Simulation summary

* BH₂OH* on Mo(321): rev-vdW-DF2 (remark: this method missed its lab check) adsorption energy E_ads (negative = bound) -2.10 eV, E_f [BH₃(g)/H₂O(g)/H₂(g) reference] -3.53 eV
* CO* on Rh(211): RPBE//rev-vdW-DF2 (remark: the same calculation in rev-vdW-DF2 missed its lab check) adsorption energy E_ads (negative = bound) -1.76 eV, E_f [CH₄(g)/H₂O(g)/H₂(g) reference] 0.96 eV
* SiH3(NMe2) adsorbed on 4H-SiC(0001), with one H on each top Si atom, coverage 1.02 per nm², intact: ωB97M-V//r²SCAN+rVV10 (remark: not checked against measurements) adsorption energy (negative if bound) -0.43 eV
* H₂ on bare beta-Ga₂O₃(010), 0.73 intact molecules per nm²: rev-vdW-DF2//r²SCAN+rVV10 (remark: the surface is metastable, as it has a lower form; at best metastable, as a reacted form is lower in r2SCAN+rVV10) adsorption energy (negative if bound) -0.17 eV
* H₂O₂ on an a-HfO₂ surface with an OH density of 6.7 nm⁻², 0.84 intact molecules per nm²: r²SCAN+rVV10 (remark: not checked against measurements; one small patch, and a learned potential made the glass) adsorption energy (negative if bound) -1.34 eV
* RuCp2 adsorbed on amorphous InGaZnO4 with 6.9 OH per nm², coverage 0.86 per nm², intact: RPBE-D3//r²SCAN+rVV10 (remark: not checked against measurements; one small patch, and a learned potential made the glass; the surface is metastable, as it has a lower form) adsorption energy (negative if bound) -0.93 eV
* F₂ on a free-standing graphene monolayer, 0.77 intact molecules per nm²: r²SCAN+rVV10 (remark: not checked against measurements; at best metastable, as a reacted form is lower in r2SCAN+rVV10) adsorption energy (negative if bound) -0.27 eV
* VO(OiPr)3 adsorbed on hydroxylated α-Al2O3(0001), with 15.3 bridging OH per nm², 0.73 intact molecules per nm²: RPBE-D3//r²SCAN+rVV10 (remark: not checked against measurements) adsorption energy (negative if bound) -1.58 eV
* N2 adsorbed on Si(110), with one H on each top Si atom, coverage 0.80 per nm², intact: rev-vdW-DF2//r²SCAN+rVV10 (remark: not checked against measurements) adsorption energy (negative if bound) -0.08 eV
* Ru(CH2CHCHCH2)(PhEt) adsorbed on Ru(10-11), PhEt: ethylbenzene: optB88-vdW//rev-vdW-DF2 (remark: the same calculation in rev-vdW-DF2 missed its lab check) adsorption energy E_ads (negative = bound) -4.84 eV, formation energy, ΔE_form, using solid Ru, CH₄ gas and H₂ gas as references 8.19 eV
* HNMe2 adsorbed on α-cristobalite SiO2(101) with 2.4 OSiMe3 and 2.4 OH per nm², 0.61 intact molecules per nm²: RPBE-D3//r²SCAN+rVV10 (remark: not checked against measurements; distant slab atoms move, so it may depend on the cell's size; one of several forms of this termination) adsorption energy (negative if bound) -0.65 eV
* HCl/NH-terminated TiN(111), NH filling the next N layer, 1.08 intact molecules per nm²: r²SCAN+rVV10 (remark: not checked against measurements; an idealized termination; at best metastable, as a reacted form is lower in r2SCAN+rVV10) adsorption energy (negative if bound) -0.37 eV
* TiCl4 adsorbed on GaAs(100)-(2×2), ending in As-S pairs, 0.78 intact molecules per nm²: rev-vdW-DF2//r²SCAN+rVV10 (remark: not checked against measurements) adsorption energy (negative if bound) -0.56 eV
* SiH₂I₂ on unpassivated RuAl(110), 1.00 intact molecules per nm²: vdW-DF2 (remark: the same calculation in r2SCAN+rVV10 missed its lab check; at best metastable, as a reacted form is lower in r2SCAN+rVV10) adsorption energy (negative if bound) -0.84 eV
* Sn(NEtMe)4 adsorbed on bare Cu(111), coverage 0.67 per nm², intact: rev-vdW-DF2 (remark: the same calculation in r2SCAN+rVV10 missed its lab check; partly dissociated, with a bond stretched by over 18%; at best metastable, as a reacted form is lower in r2SCAN+rVV10) adsorption energy (negative if bound) -1.75 eV
* Hf(NMe2)4 adsorbed on bare Pd(111), coverage 0.95 per nm², intact: r²SCAN+rVV10 (remark: this method missed its lab check) adsorption energy (negative if bound) -3.71 eV